{"formula": "unsupported (001) nanosheet comprising 6 cationic layers of t-HfO2 (P42/nmc)", "case": "orientation given for a 3.6 × 3.6 × 5.2 Å bulk cell, each surface carrying 2 adsorbed NH3 per 25 Å²", "xc": "r2SCAN+rVV10", "remark": "not checked against measurements; it may have no barrier to the lower form; only metastable", "average bond distance in metal layer 1 counting inward from the surface (mean of top and bottom) [angstrom]": 2.101, "average bond distance in metal layer 2 counting inward from the surface (mean of top and bottom) [angstrom]": 2.120, "average bond distance in metal layer 3 counting inward from the surface (mean of top and bottom) [angstrom]": 2.131}
{"formula": "freestanding (111)-oriented nonpolar Pbcn ZrO2 thin film with a thickness of 2 cation layers", "case": "indices defined for lattice constants 5.0, 5.6, 5.2 Å, nothing adsorbed", "xc": "r2SCAN+rVV10", "remark": "not checked against measurements; the Pbcn crystal isn't quite a minimum; it may have no barrier to the lower form; only metastable", "average bond distance in metal layer 1 counting inward from the surface (mean of top and bottom) [angstrom]": 2.059}